1. HfSSe (space group P3m1), sheet, 3 layers: hybrid DFT (HSE06) (remark: doubtful) ionisation energy 6.12 eV
2. CuAl7 (space group C2/m): PBE+D4 density of states N(E) averaged over approximately E<sub>F</sub> ± 0.4 eV 0.365 states/eV per atom
3. CoNiSi4 (space group Pmmn), neutral Co interstitial, 24-atom cell, from the pure elements: PET-OMat-S (machine-learned potential) formation enthalpy -0.21 eV
4. orthorhombic Ni1 Si2 Ti1 (space group Pmmn, no. 59): DFT-PBEsol density of states N(E) averaged over approximately E<sub>F</sub> ± 0.2 eV 0.342 states/eV per atom
5. rhombohedral O9 Sc4 Y2 (space group R3, no. 146), N-on-O substitution (site 3 of 5), 5.56% N-doped: DFT-PBEsol cell parameter a 5.965 Å, unit cell dimension c 17.17 Å, ⟨d⟩ from the doped site to its 3 NNs 2.348 Å, ΔV<sub>atom</sub>/V<sub>atom</sub> 0.344 %
6. CaF2, (010) film, about 7 Å thick, with Br for the outermost F: HSEsol calculated smallest direct gap 6.520 eV
7. rhombohedral Sb2 Se1 Te2 (space group R-3m, no. 166): DFT (LDA) formation energy from the elements -0.16 eV per atom
8. Bi3SbO2S4, sheet: DFT (r2SCAN) formation energy from the elements -0.68 eV per atom
9. HfTaSi (space group Ima2), (010) surface, 12.6 Å film: DFT (r2SCAN) density of states N(E) averaged over approximately E<sub>F</sub> ± 0.2 eV 0.731 states/eV per atom
10. Rb2HfI2Cl4 (space group I4/mmm): SevenNet-0 (machine-learned potential) mean atomic volume 37.4 Å³/atom
11. monoclinic Al1 N5 Sc4 (space group C2/m, no. 12): DFT-PBEsol formation energy from the elements -1.89 eV per atom
12. rhombohedral Ag1 Co1 (space group R-3m, no. 166), (10-10)-oriented surface, d<sub>slab</sub> = 6.3 Å: DFT (r2SCAN) magnetic moment per atom 0.95 Bohr magnetons per atom
13. Nb2WCN2 (space group P3m1), (11-20) surface, 5.9 Å film: DFT-PBE WF 4.18 eV
14. MoS2, sheet: HSE06@PBE calculated largest gap near E<sub>F</sub> 2.402 eV, calculated E<sub>LUMO</sub> − E<sub>HOMO</sub> 2.402 eV
15. MgSiO3 (space group C2/m), (001) surface, 16.7 Å film: DFT-PBE EA 3.35 eV
16. monoclinic Ge1 Sb2 Se2 Te2 (space group Cm, no. 8): r2SCAN+rVV10 (remark: doubtful: the gap is so narrow that the bands may be inverted) m<sub>e</sub>* 0.28 m_0